First-principles data

TaWCN (space group P-6m2)
functional: HSE
density of electronic states g(E) within roughly 0.2 eV on either side of the Fermi level: 0.108 states/eV per atom

CuHfSc(110) (space group I4mm, tetragonal), 11.1 Å thick
functional: BLYP
remark: doubtful: it includes the strain energy of another functional's geometry
surface energy γ: 1.22 J/m²

rhombohedral KNbO3 (space group R3m, rhombohedral)
functional: HSE
calculated largest energy gap near the Fermi level: 3.826 eV
calculated gap between the highest occupied and lowest unoccupied levels: 3.826 eV

BaRh4Sn6(001) (space group I-42m, tetragonal), 9.6 Å thick
functional: r²SCAN
calculated E_gap: 0.00 eV

CaF6Si (space group Fm-3m, cubic), neutral vacancy on the Ca sublattice, supercell size: 32 atoms
functional: r²SCAN
average outward movement of the atoms coordinating the defect site: 0.031 Å
maximum host-atom displacement: 0.031 Å

BaO8V3 (space group P2_1/m, monoclinic), Ru atom occupying a vanadium lattice site (site 2 of 3), 1 in every 12 substituted
functional: GGA-PBEsol
M_tot per cell: 2.998 μB
maximum atom-resolved spin moment: 0.627 μB

Ga3IrLa (space group Fmm2, orthorhombic)
functional: HSE
density of electronic states g(E) within roughly 0.4 eV on either side of the Fermi level: 0.464 states/eV per atom

HfPdIn (space group P31m), Hg substituting for In, 1 in 9
functional: r²SCAN+SOC
density of electronic states g(E) within roughly 0.4 eV on either side of the Fermi level: 0.436 states/eV per atom

Ag2Al(100) (space group C2/m, monoclinic), 14.8 Å thick
functional: EAM (force field)
surface energy γ: 1.07 J/m²

BaF6Si (space group Fm-3m, cubic)
functional: DFT-LDA
calculated direct gap E_g,dir: 6.724 eV

Ga7Te10 (space group R32, rhombohedral), Co atom occupying a Te lattice site (site 2 of 5), 1 in every 20 substituted
functional: r²SCAN
ΔE_sub: 2.17 eV

AlCuNiTi (space group Imm2, orthorhombic)
functional: BEEF-vdW
calculated E_gap: 0.00 eV